| Compound | Space group | Case | Theory | Remark | Result |
|---|---|---|---|---|---|
| 2H-aluminum nitride | - | Mo_Al, q = -1, S = 2, approximate C1 symmetry | HSE06 hybrid DFT | - | net spin magnetization summed over all Al sites 0.42 electrons; net spin magnetization summed over all Mo sites 2.87 electrons; net spin magnetization summed over all N sites 0.71 electrons |
| clean tantalum (110) surface | - | ordered monolayer of the sulfonic acid C18H38O3S (R-SO3H → RSO3* + ½ H2, R = octadecyl), Γ = 3.72 molecules nm⁻², 2/cell | rev-vdW-DF2 | this kind of calculation missed its lab check | ML thickness (top atom of uncoated substrate to top atom of film, leaving out H) 18.4 Å |
| bare β-Si3N4(0001) | - | reaction SiCl3* → SiCl2* + Cl* (further dissociation; following Si2Cl6 → SiCl3* + SiCl3*; the grafted Si is bonded to one N of the surface; SiCl3 = trichlorosilyl), 1.50 nm² cell | transition-state theory on rev-vdW-DF2//r2SCAN+rVV10 | not checked against measurements; the starting surface has a lower form | log10[k(100 °C)/s⁻¹] 5.5; log10[k(200 °C)/s⁻¹] 7.0; log10[k(300 °C)/s⁻¹] 8.0; log10[k(400 °C)/s⁻¹] 8.7 |
| the reaction SiF2CH3* → SiFCH3* + F* on Si/Ti-terminated Ti5Si3(0001) | - | - | RPBE//rev-vdW-DF2 | the program warned about an electronic state | forward activation barrier from the adsorbed reactant 1.09 eV |
| Ti2AlC | P6_3/mmc, #194 | Bi diffusion by exchange with a vacancy, occupying the Al lattice site, associated with a missing Al atom | r2SCAN meta-GGA | not checked against measurements | vacancy–solute binding energy, positive for attraction 0.32 eV |
| clean TiN(100) slab | - | surface Ti atom (bonded to H and 5 N, and to Si of the adsorbate; 0.1 Å below the adsorbate-free surface's top heavy atom) beside the adsorbed product of the step SiH4 → SiH3* + H*, surface concentration Γ = 0.86 nm⁻² | r2SCAN ΔSCF on r2SCAN+rVV10 geometries | its lab check passed, but had no case like this; the program warned about the relaxation's electronic state; the product may have lower forms | Ti 2p3/2 CLS relative to the substrate component 0.15 eV; Ti 2p3/2 BE shift from the substrate line (initial-state part only) 0.24 eV; final-state contribution to the Ti 2p3/2 core-level shift relative to the substrate peak -0.09 eV |
| monoclinic hafnium oxide | P2_1/c, #14 | La_Hf–Si_Hf pair, charge 0, spin 1/2, about C1 symmetry, nucleus: La with 7 O at 2.22 to 2.60 Å, part of the defect, 4.41 Å from the atom with the most spin | r2SCAN on HSE06 geometries | a lower, rearranged state exists | net unpaired spin inside the atomic Voronoi polyhedron 0.006 electrons |
| monolayer of NbOI2-type NbOFCl (Cl and F on alternate bridges, with the metals paired across Cl) | - | initialized with a polar distortion and relaxed | r2SCAN+rVV10 | not checked against measurements; another form is lower than the polar one | valence band maximum relative to the vacuum above (at X) -5.951 eV; E_CBM(Y) − E_vac (top side) -5.033 eV |